Calculations on an In atom (neighbours O at 2.03, 2.04, 2.20 and 2.22 Å; nearest metal In at 3.27 Å; 2.3 Å from the defect) at an O vacancy (charge +2; the missing O was bonded to 3 In; nearest metals In at 2.2 Å, In at 2.3 Å, In at 2.6 Å, Ga at 3.3 Å and Zn at 3.7 Å) in reduced-density amorphous InGaZnO4 (ρ = 4.75 g cm⁻³) with HSE06 ΔSCF on r2SCAN geometries (remark: not checked against measurements; a learned potential made the glass; includes a lasting rearrangement of the glass; without the cell's charged background, about 0.2 eV higher per unit of positive charge) yield an In 3d BE shift vs. mean In BE of the defect-free film of 1.14 eV.
Calculations on a surface O atom (bonded to H and Si; donating an H bond to O; 2.5 Å below the adsorbate-free surface's top heavy atom) beside reacted CF3COOH (split into C2F3O2 (on Si) and H (on O)) on dried amorphous SiO2 surface with strained, exposed Si and a free OH density of 1.4 nm⁻² (at a coverage of 0.69/nm²) with HSE06 ΔSCF on r2SCAN+rVV10 geometries (remark: its lab check passed, but had no case like this; one small patch, and a learned potential made the glass; the surface is metastable, as it has a lower form; other products may be lower) yield an O 1s binding energy (referenced to the vacuum level of the adsorbate-free surface, calibrated to one measured line) of 537.86 eV and an O 1s CLS relative to the substrate component of -0.30 eV.